DFT (r2SCAN) predicts that an O atom (neighbours In at 2.08 Å (which has 5 O), In at 2.10 Å (4 O), In at 2.17 Å (6 O); 2.85 Å from the defect) at an O vacancy (charge 0; the missing O was bonded to 1 In, 1 Ga and 2 Zn; nearest metals Ga at 1.7 Å, Zn at 1.7 Å, In at 2.6 Å, Zn at 2.8 Å and Ga at 3.7 Å) in amorphous InGaZnO4 (cooled at 3 K/ps) (remark: such values missed their lab check; a learned potential made the glass) has a ¹⁷O QCC (C_Q) of 3.94 MHz and an electric-field-gradient (EFG) asymmetry η of 0.10.